formula	symmetry	case	method	result	expt.
Y<sub>2</sub>RuFeSi<sub>2</sub> (yttrium ruthenium iron silicide)	P-4m2, #115	-	PET-OMat-S (machine-learned potential)	bulk elastic modulus 92 GPa	-
WO<sub>3</sub> (tungstic oxide)	Pm-3m, #221	-	PBE0	theoretical energy gap 2.2 eV	WO3 (P21/c): band gap 2.7 eV (indirect)
Sn<sub>5</sub>S<sub>4</sub>Se	Immm, #71	-1% isotropic strain within the (001) plane	PET-MAD-S 1.6 (machine-learned potential)	mean atomic volume 25 Å3/atom	-
Pb<sub>2</sub>SSe	R-3m, #166	-	LDA	mean atomic volume 26 Å3/atom	-